With SevenNet-l3i5 (machine-learned potential), we obtain for Ba2LuRuO6 (barium lutetium ruthenium oxide) (#123) a lowest zone-center optical phonon frequency (negative if imaginary) of -320.1 cm⁻¹.

With MACE-MPA-0 (machine-learned potential), we obtain for BaSrIn4O8 (P1) a lowest zone-center optical phonon frequency (negative if imaginary) of 64.95 cm⁻¹.

Calculations on the W-Cu compound WCu5 (#189) with PET-OMat-S (machine-learned potential) yield a lowest zone-center optical phonon frequency (negative if imaginary) of 91.46 cm⁻¹.

With PET-OMat-S (machine-learned potential), we obtain for the Hf-Zr-In compound HfZr4In (#123) a lowest zone-center optical phonon frequency (negative if imaginary) of 47.95 cm⁻¹.